Calculations on NbTaLi2O6 in R3 with HSE03 (remark: doubtful: it includes the strain energy of another functional's geometry) yield a ΔE_mix vs. R-3 LiNbO3 and R-3 LiTaO3 of 1.106 meV per atom.